DFT results

Task: estimate the DFT (r2SCAN) result for Bi₂InO₅ (space group Pnma).
Answer: states at Fermi level with spin-orbit coupling 0.18 per eV per atom

Task: estimate the DFT (r2SCAN) result for Ba₁₂Pd₅In (space group Immm).
Answer: formation energy -0.41 eV per atom

Task: estimate the DFT (r2SCAN) result for FeIr5Al4 (space group P4/mmm).
Answer: mean Bader basin volume (Fe) 9.4 Å³, mean Bader basin volume (Ir) 21.7 Å³ and mean Bader basin volume (Al) 4.1 Å³

Task: estimate the DFT (r2SCAN) result for YCuSe2 (space group P21/c).
Answer: electron mass (at 13° from [101]) 0.24 m_e, electron mass (along b) 0.30 m_e and electron mass (at 17° from [10−1]) 1.2 m_e

Task: estimate the DFT (r2SCAN) result for PtIn₆Ge₂ (space group P6̄2m).
Answer: colour CIELAB (L*) 89, colour CIELAB (a*) -1, colour CIELAB (b*) 0.00 and colour CIELAB (C*) 1

Q: What does r2SCAN+rVV10 give for (H₃O)UO₂(HSeO₃)(SeO₄) (space group P2₁/c)?
A: The electrons per atom (filled shells, U 6d) is 1.7, the band centre from the valence band top (filled shells, U 6d) is -3.18 eV, the electrons per atom (filled shells, U 5f) is 2.6, the band centre from the valence band top (filled shells, U 5f) is -1.45 eV, the electrons per atom (filled shells, H 1s) is 0.4 and the band centre from the valence band top (filled shells, H 1s) is -7.67 eV.

Q: What does r2SCAN+U+rVV10 give for K₂CaMnBr₆ (space group R3̄)?
A: The volume is 31.4 Å³ per atom.

Q: What does DFT (r2SCAN) give for CaAl₃ (space group R3̄m)?
A: The unscreened plasma energy of free electrons is 4.33 eV, the least unscreened plasma energy over polarisations is 4.25 eV, the lowest plasmon is 13.60 eV, the plasmonic quality −ε1/ε2 at 633 nm is 0.50, the sunlight absorbed by an opaque piece is 29 % and the daylight through a 10 nm film is 17 %.

Task: estimate the DFT (r2SCAN) result for CsCl-type cadmium monoxide.
Answer: states at the Fermi level per eV per atom of its element (Cd 4d) 0.005 and states at the Fermi level per eV per atom of its element (O 2p) 0.11

Task: estimate the DFT (r2SCAN) result for Sc₂InSe₄ (space group Cmcm).
Answer: nearest neighbours (Sc–Se) 2.68 Å and nearest neighbours (In–Se) 2.78 Å

Q: What does r2SCAN+U give for Y2MnGe4O12 (space group Cmme)?
A: The energy above hull is 6 meV/atom and the density is 4.84 g/cm³.

Task: estimate the hybrid DFT (HSE06) result for NaLiNb₂Te₄ (space group P3̄m1).
Answer: calculated least direct gap 1.15 eV, calculated band gap with spin-orbit coupling 0.80 eV and calculated least direct gap with spin-orbit coupling 1.00 eV

Task: estimate the DFT (r2SCAN) result for CrCoRuSi (space group F4̄3m).
Answer: elastic constant (C11) 306 GPa, elastic constant (C12) 222 GPa and elastic constant (C44) 148 GPa

Q: What does DFT (r2SCAN) give for KNa₂NiO₂ (space group P2₁/c)?
A: The gap slope with pressure is -0.6 meV/GPa, the calculated gap slope with log volume is 0.02 eV, the calculated least direct gap slope with log volume is 0.13 eV, the log moment slope with log volume is 0.16 and the hydrostatic bulk modulus is 40.0 GPa.

Q: What does r2SCAN shifted to the HSE06 gap give for Zn2InSbO6 (space group C2/c)?
A: The onset of direct absorption at 1 per μm is 3.15 eV, the calculated onset above band gap is 0.27 eV, the onset of direct absorption at 10 per μm is 4.45 eV, the direct absorption at 589 nm is 0.00 per μm and the efficiency of an ideal solar cell 0.5 μm thick by direct absorption is 3.2 %.

Q: What does DFT (r2SCAN) give for CdP6N12H4 (space group Cmce)?
A: The electron effective mass is 1.00 electron masses.